PET-MAD-S 1.6+D3(BJ) (machine-learned potential) gives zinc-blende CdSe in F-43m (+2.4% biaxial strain in the (111) plane, other dimensions held) an energy relative to the unstrained cell of 11.15 meV/atom and a mean in-plane stress, positive in tension of 2.504 GPa. DFT (PBEsol) gives zinc-blende ZnS in F-43m (-0.5% uniaxial strain along [111]) an energy relative to the unstrained cell of 0.219 meV/atom and a uniaxial stress, positive in tension of -0.609 GPa. DFT (LDA) gives InP (-0.5% [111] uniaxial strain) an energy relative to the unstrained cell of 0.216 meV/atom and a uniaxial stress, positive in tension of -0.552 GPa. PET-MAD-S 1.6 (machine-learned potential) gives KLiSe in P4/nmm (+1.5% biaxial strain in the (110) plane, other dimensions held) an energy relative to the unstrained cell of 1.990 meV/atom and a mean in-plane stress, positive in tension of 0.847 GPa. PET-MAD-S 1.6 (machine-learned potential) gives MgO2Zn in P-6m2 (+2% equibiaxial strain in (0001), other strain components zero) an energy relative to the unstrained cell of 8.658 meV/atom and a mean in-plane stress, positive in tension of 5.916 GPa. PBEsol+D3(BJ) gives Al2BAs3 in P3m1 (+1.2% shear strain between [1-100] and [0001]) an energy relative to the unstrained cell of 0.335 meV/atom and a shear stress of 0.461 GPa. bond-order (force field) predicts that wurtzite TeZn in P63mc (+0.8% [0001] uniaxial strain) has an energy relative to the unstrained cell of 0.377 meV/atom and a uniaxial stress, positive in tension of 0.559 GPa. MACE-MPA-0 (machine-learned potential) gives BeCdSSe in P3m1 (-1.5% (0001) biaxial strain) an energy relative to the unstrained cell of 2.470 meV/atom and a mean in-plane stress, positive in tension of -1.227 GPa. PET-OMat-S (machine-learned potential) predicts that TiSiC2 in P-4m2 (+2% biaxial strain in the (110) plane, other dimensions held) has an energy relative to the unstrained cell of 11.25 meV/atom and a mean in-plane stress, positive in tension of 7.164 GPa. DFT (r2SCAN) gives CSi2Sn in Fmm2 (under uniaxial strain of +2% in the [001] direction, other dimensions fixed) an energy relative to the unstrained cell of 4.173 meV/atom and a uniaxial stress, positive in tension of 3.636 GPa. PET-OMAD-S (machine-learned potential) gives antifluorite Mg2Si (-1% (110) biaxial strain) an energy relative to the unstrained cell of 1.580 meV/atom and a mean in-plane stress, positive in tension of -1.221 GPa. SevenNet-0 (machine-learned potential) predicts that rutile-type O2Ru (+1.5% [110] uniaxial strain) has an energy relative to the unstrained cell of 1.448 meV/atom and a uniaxial stress, positive in tension of 2.914 GPa.